Computed values

compound & system & method & remark & excess energy per atom relative to the bulk metal [eV] & average binding energy per atom of the supported cluster, free-atom reference (positive = bound) [eV] \\
\hline
a 3-atom Nb cluster on bare Si(100), with buckled dimers (p(2×2)) & lowest form found, unreacted with the surface & r2SCAN+rVV10 & this method missed its lab check; may include a change of the surface itself; an atom lies within the surface; a much lower form may have been missed; rests on an intact structure that is metastable against reacting with the surface; the flat form isn't level & 0.82 & 5.94 \\